tetragonal Pd4CuGaP (P4/mmm, tetragonal) was studied in r2SCAN, where its mean atomic volume equals 14.4 Å³/atom. Mg6VO8 (Fm-3m) was studied in r2SCAN+U, where its mean atomic volume equals 9.9 Å³/atom. hexagonal BS (P6_3/mmc, hexagonal) was studied in HSE06, where its calculated lowest direct bandgap equals 3.98 eV. the monoclinic AlV3O9 (100) surface (C2/c, monoclinic) was studied in PET-MAD, on structures that it relaxed and DFT didn't (remark: on (100), C next to Al, H to O), where its machine-learned force field (MLFF) energy of side-by-side CH4 dissociation products at MLFF-optimized geometries equals -0.40 eV. rhombohedral Ga3O3(PO4) (R3m, rhombohedral) was studied in HSE06, where its n-type Fermi surface complexity factor N_v*K* from HSE06 equals 1, its HSE06 electron effective mass along the lightest direction equals 0.35 m0, its HSE06 electron effective mass along the heaviest direction equals 0.38 m0, its assured n-type complexity factor calculated with the HSE06 hybrid functional equals 1, its assured HSE06 electron DOS effective mass equals 0.36 m0 and its min[E_CB2(k) − E_CB1(k)] for k near the CBM (HSE06, up to 5 eV) equals 4.11 eV. triclinic Ag16Hg8Ge7ReO32 (P1, triclinic) was studied in r2SCAN, where its net magnetization equals 0.00 Bohr magnetons per atom. Within PBEsol, tetragonal ordered Hf0.2Zr0.8C (I4/mmm, tetragonal) is found to have a mass per unit volume of 7.94 g/cm3, a decomposition energy ΔE_d (compound minus competing phases) of 2 meV/atom and a total DOS at the Fermi energy of 0.14 per eV per atom. trigonal Pd6S (P-31c, trigonal) was studied in r2SCAN, where its mean atomic volume equals 15.3 Å³/atom. Within RPBE, the orthorhombic Pd2B (110) surface (Pnnm, orthorhombic) (remark: on (110), O next to B, H to Pd) is found to have a dissociative adsorption barrier of gas-phase H2O (RPBE) of 0.81 eV, an activation barrier E_a for H2O(ads) dissociation calculated with the RPBE functional of 1.07 eV, a RPBE transition-state energy for H2O dissociation of 0.814 eV and a RPBE dissociative adsorption energy of H2O (adjacent fragments) of -0.56 eV. Within r2SCAN, monoclinic Li3CoFe2O6 (C2/m, monoclinic) is found to have a ΔH_f of -1.82 eV atom⁻¹. Within a search for hops corrected in HSE06 (with a learned potential, which alone relaxed some or all structures), orthorhombic La3FeO6 (Cmc2_1, orthorhombic) is found to have a lowest barrier to long-range interstitial Cu migration with the HSE06 hybrid functional of 0.239 eV. Within r2SCAN, the tetragonal LiCu15Zn8Ge8S32 (112) surface (P-4, tetragonal) (remark: may be polar) is found to have a surface formation energy of 0.65 J/m2. The (332) surface of Th2Hg (I4/mcm) was studied in r2SCAN, where its surface formation energy equals 1.10 J/m2. Within r2SCAN, the (001) surface of Zn17FeW18N36 (C2/m) is found to have a surface formation energy of 1.88 J/m2. Within r2SCAN, cubic Sc2Co21B6 (Fm-3m, cubic) is found to have a minimum site-exchange energy of two unlike atoms of 0.14 eV. triclinic Ga7Ti(BF4)8 (P1, triclinic) was studied in HSE06, where its calculated lowest direct bandgap equals 1.47 eV.